First-principles data

gray selenium, -1% equibiaxial strain in (0001); PBEsol on HSE06 bands + spin-orbit coupling; electron mobility at 300 K (mean over directions) 355.3 cm²/(V s); electron mobility at 300 K (in the strained plane, on average) 236.9 cm²/(V s); electron mobility at 300 K (normal to the strained plane) 592.3 cm²/(V s); vs lab value: unstrained Se (P3121): electron mobility 2 cm²/(V s) (293 K)
B1 zinc oxide, strained +5.4% in shear between [110] and [001]; PBEsol on HSE06 bands + spin-orbit coupling; electron mobility at 300 K (mean over directions) 415.1 cm²/(V s); vs lab value: unstrained ZnO (wurtzite, P63mc): electron mobility 200 cm²/(V s) (bulk)
InAl₃Sb₄ (#38); PBEsol on HSE06 bands + spin-orbit coupling; electron mobility at 300 K (mean over directions) 1130 cm²/(V s); hole mobility at 300 K (mean over directions) 486.9 cm²/(V s)
B₂NP (#26), -1.2% equibiaxial strain in (100); PBEsol on HSE06 bands + spin-orbit coupling (remark: doubtful); electron mobility at 300 K (mean over directions) 709.2 cm²/(V s); electron mobility at 300 K (in the strained plane, on average) 296.0 cm²/(V s); electron mobility at 300 K (normal to the strained plane) 1535 cm²/(V s); hole mobility at 300 K (mean over directions) 932.2 cm²/(V s); hole mobility at 300 K (in the strained plane, on average) 435.9 cm²/(V s); hole mobility at 300 K (normal to the strained plane) 1925 cm²/(V s)
AlN (Fm-3m), +0.8% uniaxial strain along [111]; PBEsol on HSE06 bands + spin-orbit coupling; electron mobility at 300 K (mean over directions) 779.8 cm²/(V s); electron mobility at 300 K (along the stress) 885.5 cm²/(V s); electron mobility at 300 K (across the stress, on average) 727.0 cm²/(V s); hole mobility at 300 K (mean over directions) 87.94 cm²/(V s); hole mobility at 300 K (along the stress) 34.02 cm²/(V s); hole mobility at 300 K (across the stress, on average) 114.9 cm²/(V s); vs lab value: unstrained AlN (P63mc): electron mobility 426 cm²/(V s); unstrained AlN (wurtzite, P63mc): hole mobility 14 cm²/(V s) (highest value)
CdInPS (R3m), +2.4% uniaxial strain along [0001]; PBEsol on HSE06 bands + spin-orbit coupling (remark: doubtful); electron mobility at 300 K (mean over directions) 1173 cm²/(V s); electron mobility at 300 K (along the stress) 1200 cm²/(V s); electron mobility at 300 K (across the stress, on average) 1159 cm²/(V s); hole mobility at 300 K (mean over directions) 92.22 cm²/(V s); hole mobility at 300 K (along the stress) 23.94 cm²/(V s); hole mobility at 300 K (across the stress, on average) 126.4 cm²/(V s)
ZnGeO3 (Amm2), +1% uniaxial strain along [010]; PBEsol on HSE06 bands + spin-orbit coupling; electron mobility at 300 K (mean over directions) 134.0 cm²/(V s); electron mobility at 300 K (along the stress) 123.9 cm²/(V s); electron mobility at 300 K (across the stress, on average) 139.1 cm²/(V s)
GaAl₂P₂Sb (#119), P = 1 GPa; PBEsol on HSE06 bands + spin-orbit coupling; electron mobility at 300 K (mean over directions) 398.1 cm²/(V s); electron mobility at 300 K (in the basal plane) 542.1 cm²/(V s); electron mobility at 300 K (along c) 110.0 cm²/(V s); hole mobility at 300 K (mean over directions) 627.8 cm²/(V s); hole mobility at 300 K (in the basal plane) 762.8 cm²/(V s); hole mobility at 300 K (along c) 357.9 cm²/(V s)
Ge₂Si (#164); PBEsol on HSE06 bands + spin-orbit coupling; electron mobility at 300 K (mean over directions) 900.2 cm²/(V s); electron mobility at 300 K (in the basal plane) 937.3 cm²/(V s); electron mobility at 300 K (along c) 826.2 cm²/(V s); hole mobility at 300 K (mean over directions) 3954 cm²/(V s); hole mobility at 300 K (in the basal plane) 5376 cm²/(V s); hole mobility at 300 K (along c) 1109 cm²/(V s)
GeSiC2 (R3m), +2.4% shear strain between [1-100] and [0001]; PBEsol on HSE06 bands + spin-orbit coupling (remark: doubtful); electron mobility at 300 K (mean over directions) 898.0 cm²/(V s); hole mobility at 300 K (mean over directions) 330.4 cm²/(V s)
MoN2 (P-6m2); PBEsol on HSE06 bands + spin-orbit coupling; electron mobility at 300 K (mean over directions) 851.5 cm²/(V s); electron mobility at 300 K (in the basal plane) 995.4 cm²/(V s); electron mobility at 300 K (along c) 563.8 cm²/(V s); hole mobility at 300 K (mean over directions) 3052 cm²/(V s); hole mobility at 300 K (in the basal plane) 1990 cm²/(V s); hole mobility at 300 K (along c) 5176 cm²/(V s)
r-BN (R3m), at 3 GPa; PBEsol on HSE06 bands + spin-orbit coupling; electron mobility at 300 K (mean over directions) 293.2 cm²/(V s); electron mobility at 300 K (in the basal plane) 343.6 cm²/(V s); electron mobility at 300 K (along c) 192.5 cm²/(V s); hole mobility at 300 K (mean over directions) 137.7 cm²/(V s); hole mobility at 300 K (in the basal plane) 187.1 cm²/(V s); hole mobility at 300 K (along c) 39.00 cm²/(V s); vs lab value: BN (cubic, F-43m): hole mobility 500 cm²/(V s) (300 K, p-type, acceptor concentration 5e18 cm-3); BN (cubic, F-43m) at ambient pressure: hole mobility 500 cm²/(V s) (300 K); BN (zincblende, F-43m): electron mobility 200 cm²/(V s) (n-type, highest achieved, donor density 6e16 cm-3)